When unstrained BN (cubic, F-43m) is measured, the band gap is 6.4 eV. c-BN ((111)-plane biaxial strain: -2%) was studied in GW (G₀W₀@PBE), where its calculated electronic band gap equals 6.11 eV. When SnS2 (berndtite, P-3m1) is measured, the band gap is 2.1 eV. tin sulfide (SnS2) (P-6m2) was studied in HSE06+D3(BJ), where its calculated electronic band gap equals 1.29 eV. When Bi (phase not stated) is measured, the band gap is 0.8 eV (monolayer, planar honeycomb bonded to SiC(0001), topologically nontrivial gap). Bi-IV (ε_[001] = +3%, uniaxial) was studied in HSE06, where its calculated electronic band gap equals 0.00 eV. CaIrSiSn (Cmc21) (at a pressure of 2 GPa) was studied in optB88-vdW, where its calculated electronic band gap equals 0.00 eV.